Task: estimate the r2SCAN meta-GGA result for CaNiCu (space group #74).
Answer: electron-phonon coupling strength λ 0.166 and electronic mean free path ℓ at 300 K 13.58 nm

Task: estimate the GW (G0W0@PBEsol) result for GeSbO2I (space group #107).
Answer: computed direct gap E_g,dir 2.781 eV

Q: What does Hartree-Fock+SOC give for LiAlI4 (space group #82) (-1.5% biaxial strain in the (100) plane)?
A: The lowest zone-centre optic mode frequency (negative when imaginary) is 23.83 cm⁻¹.

Q: What does HSE06 hybrid DFT give for PdPb2 (space group #140)?
A: The density of states N(E) averaged over approximately E_F ± 0.2 eV is 0.415 states/eV per atom.

Q: What does PET-OMat-S (machine-learned potential) give for TaCoAl5 (space group P4/mmm) (remark: without LO-TO splitting)?
A: The top zone-centre optical mode is 372 cm⁻¹.

Q: What does PET-OMat-S (machine-learned potential) give for Sn2Ge5Si (space group P3m1)?
A: The atomic volume is 26.5 Å^3/atom.

Q: What does DFT (PBEsol) give for ScInY2N4 (space group #12)?
A: The incompressibility is 179 GPa.

Q: What does vdW-DF2 give for ZrVBr6 (space group P-31m) (at 3 GPa)?
A: The atomic volume is 28.5 Å^3/atom.

Q: What does PBEsol+U give for LiNO3 (space group #167)?
A: The atomic volume is 9.5 Å^3/atom.

Task: estimate the DFT (PBEsol) result for BaCaZnSe3 (space group Cmcm).
Answer: m_e* 0.42 m0

Q: What does HSE06 hybrid DFT give for YSc2InN4 (space group #119) (-1.6% biaxial strain in the (001) plane)?
A: The computed direct gap E_g,dir is 1.829 eV.

Q: What does r2SCAN meta-GGA give for Ba5CaSi2O2 (space group #44) (remark: doubtful: the cell and its end members may not have kept one structure)?
A: The mixing energy relative to Ca3SiO and Ba3SiO in the Imma structure is 37.29 meV per atom.

Q: What does HSE06 hybrid DFT give for Ga3AlPAs3 (space group #38) (+0.75% biaxial strain in the (001) plane)?
A: The unit-cell edge length a is 4.011 Å, the b is 8.020 Å, the c-axis length is 11.18 Å, the D_calc is 4.543 g/cm³, the average nearest-neighbor distance ⟨d_NN⟩ is 2.423 Å and the smallest first-neighbour distance of gallium is 2.399 Å.

Task: estimate the r2SCAN+rVV10 result for Ag2HfBr6 (space group #162).
Answer: ΔH_f -1.27 eV atom⁻¹

Q: What does DFT (PBEsol) give for Co4GaAlSn2 (space group #47)?
A: The lowest zone-centre optic mode frequency (negative when imaginary) is 79.48 cm⁻¹.

Task: estimate the HSE06 hybrid DFT result for Ca2NiCu (space group #38).
Answer: computed band-gap energy 0.00 eV